Crystal & Symmetry & Method & Volumetric mass density [g/cc] & Energy relative to competing phases [meV/atom] & Cohesive energy [eV per atom] & Density of states at the Fermi energy [per eV per atom] \\
\hline
Bi5Ga4O11 & Pmc21 & r²SCAN+rVV10 & 7.91 & 111 & 4.31 & 0.05 \\